First-principles data

Sc4Ru3Pd in P4/mmm / HISS / near-Fermi-level density of states (DOS, window half-width ≈ 0.4 eV): 0.386 states/eV per atom
Ir4Sb4TeS3 in R3 / DFT (r2SCAN) / formation energy per atom: -0.5 eV atom⁻¹
HfTiCu, thin (110)-oriented layer, about 11 Å thick / hybrid DFT (HSE06) / workfunction: 4.0 eV
MgInAl in I4mm, neutral In antisite on the Mg site, 27-atom cell, from the pure elements / DFT-PBEsol (remark: doubtful) / formation enthalpy: 0.2 eV
Ga6AlN7 in I-4m2, C-for-N substitution (site 2 of 4), 7.14% C / DFT (r2SCAN) (remark: doubtful: the moment doesn't fit the electron count, so bands are partly filled on this k-mesh) / total magnetization of the cell: 0.818 μB / maximum local spin moment: 0.313 μB
Ni2AuSn4 in R-3m, Ag-for-Ni substitution, 1 in 8 / r2SCAN+rVV10 / near-Fermi-level density of states (DOS, window half-width ≈ 0.4 eV): 0.362 states/eV per atom
NbV4Fe5 in P4/mmm, (110)-oriented surface, 5.9 Å film / WC (remark: doubtful) / near-Fermi-level density of states (DOS, window half-width ≈ 0.2 eV): 1.000 states/eV per atom / spin polarization near EF: -32.99 % / maximum local spin moment: 0.993 μB
ilmenite ZnSnO3, Cr-for-Sn substitution, 1 in 8 / r2SCAN+rVV10 / substitution energy: -0.5 eV
W2Co3Pt4 in C2/m / DFT (r2SCAN) / near-Fermi-level density of states (DOS, window half-width ≈ 0.2 eV): 0.597 states/eV per atom / spin polarization near EF: -56.16 % / maximum local spin moment: 1.792 μB
Ti4AuInN2 in P-6m2, neutral N vacancy defect, 32-atom cell / DFT (r2SCAN) / near-Fermi-level density of states (DOS, window half-width ≈ 0.4 eV): 0.545 states/eV per atom
Ta2WMo2 in Fmm2, (010)-oriented surface, 9.1 Å film / hybrid DFT (HSE06) / calculated band-gap energy: 0.0 eV
IrSbS in Pca21, (100)-oriented surface, 12.1 Å film / DFT (r2SCAN) / E_surf: 1.3 J m-2